Simulation summary

At the r²SCAN+rVV10 level, Ra2NpS4 (space group Pbam) shows a local magnetic moment on Np of 2.93 Bohr magnetons.